DFT results

compound, space group, theory, remark, net moment [μB per atom]
monoclinic As2Te3, -, r2SCAN+D4, -, 0.0
SZr2, P-3m1, r2SCAN+rVV10, -, 0.0
NaAcPo2, R-3m, HSE, -, 0.0
BrOSc, Pmmn, r2SCAN+rVV10, -, 0.0
chalcopyrite AlCuSe2, I-42d, HSE, -, 0.0
F3Li4O2, R-3m, GGA-PBEsol, the magnetic order is undecided, 0.1
Cl6KTa, R-3, r2SCAN+rVV10, -, 0.0
ZnICl, P31, r2SCAN+rVV10, -, 0.0